Computed values

r2SCAN meta-GGA predicts that a neutral Ir vacancy in CoIrSi4 [P4/mmm] (24-atom cell) has a D(E) averaged from about 0.4 eV below to about 0.4 eV above E_F of 0.302 states/eV per atom.
HSE06 hybrid DFT predicts that N substituting for C (next to 1 Hf, 2 Nb and 3 Ta) in HfTa2Nb2C5 [No. 12] (1/15 substitution) has a D(E) averaged from about 0.4 eV below to about 0.4 eV above E_F of 0.245 states/eV per atom.
optPBE-vdW predicts that a neutral vacant Ru site (next to 7 Ti and 1 W) in Ti3WRu4 [No. 166] (32 atoms per supercell) has a D(E) averaged from about 0.4 eV below to about 0.4 eV above E_F of 0.922 states/eV per atom.
HSE06 hybrid DFT predicts that a neutral vacant Au site in Nb2AuC [No. 166] (28 atoms per supercell) has a D(E) averaged from about 0.4 eV below to about 0.4 eV above E_F of 0.424 states/eV per atom.
r2SCAN meta-GGA gives a neutral vacant Ir site in MgIrCu2 [No. 123] (32 atoms per supercell) a D(E) averaged from about 0.4 eV below to about 0.4 eV above E_F of 0.450 states/eV per atom.
DFT (PBEsol) predicts that a neutral Si-on-Te antisite (site 2 of 2) in Sc8SiAs3Te4 [R-3m] (32-atom cell) has a D(E) averaged from about 0.4 eV below to about 0.4 eV above E_F of 0.329 states/eV per atom.
DFT-LDA predicts that NbCo5 [No. 216] has a D(E) averaged from about 0.4 eV below to about 0.4 eV above E_F of 1.469 states/eV per atom, a near-E_F spin polarization of -55.72 % and a largest on-site spin moment of 1.483 Bohr magnetons.
LAK predicts that YNi3AlTl [Imma] has a D(E) averaged from about 0.4 eV below to about 0.4 eV above E_F of 0.776 states/eV per atom.
optB86b-vdW predicts that Hf2ZrC2N [No. 156] has a D(E) averaged from about 0.4 eV below to about 0.4 eV above E_F of 0.179 states/eV per atom.
r²SCAN+rVV10 gives CuNiAl3 [Cmcm] a D(E) averaged from about 0.4 eV below to about 0.4 eV above E_F of 0.366 states/eV per atom.
r2SCAN meta-GGA gives Y2PdAg [No. 123] a D(E) averaged from about 0.4 eV below to about 0.4 eV above E_F of 0.660 states/eV per atom.
SG4 predicts that Si substituting for In (next to 4 N) in In4N3As [No. 8] (1/16 substitution) has a D(E) averaged from about 0.4 eV below to about 0.4 eV above E_F of 0.138 states/eV per atom.